Calculated properties

We ran r2SCAN on the (1 0 0) surface plane of AlSiSrZn2 (I4mm) (10.6 Å thick film) and found that its surface formation energy is 0.96 J m⁻².
When the (0 1 0) surface plane of Ca2MnO4 (Pbam) (4.6 Å thick film) is calculated with MACE-MPA-0 (machine-learned potential), the surface formation energy is 1.53 J m⁻².
We ran optB88-vdW on the (0001) surface plane of CaMg3 (P63/mmc) (10.6 Å thick film) (remark: doubtful: it includes the strain energy of another functional's geometry) and found that its surface formation energy is 0.61 J m⁻².
We ran EAM (force field) on the (1 1 0) surface plane of Co2Cu2Pt (Immm) (6.3 Å thick film) and found that its surface formation energy is 2.10 J m⁻².